Mo3Si (space group Pm-3n), C_i diffusion, highest saddle point along the three-dimensional migration path, C adjacent to 4 Mo and 1 Si
functional: r2SCAN meta-GGA
vibrational energy ħω of C in the fixed host (lower of two modes across the path): 55 meV
vibrational energy ħω of C in the fixed host (higher of two modes across the path): 108 meV

TaN (space group P-62m), C trapped at a vacancy of N, C next to 5 Ta
functional: r2SCAN meta-GGA
vibrational energy ħω of C in the fixed host (lowest of three modes): 85 meV
vibrational energy ħω of C in the fixed host (middle of three modes): 86 meV
vibrational energy ħω of C in the fixed host (highest of three modes): 93 meV

TaB2 (space group P6/mmm), C migration by the interstitial mechanism, at the highest saddle for diffusion within the (001) plane, C next to 2 B
functional: r2SCAN meta-GGA
remark: the real crystal is probably full of vacancies, unlike this ideal one
vibrational energy ħω of C in the fixed host (lower of two modes across the path): 73 meV
vibrational energy ħω of C in the fixed host (higher of two modes across the path): 130 meV

W (space group Pm-3n), C at a vacancy trap site, minimum-energy V_W site, C neighbors: 6 W
functional: r2SCAN meta-GGA
vibrational energy ħω of C in the fixed host (lowest of three modes): 38 meV
vibrational energy ħω of C in the fixed host (middle of three modes): 54 meV
vibrational energy ħω of C in the fixed host (highest of three modes): 57 meV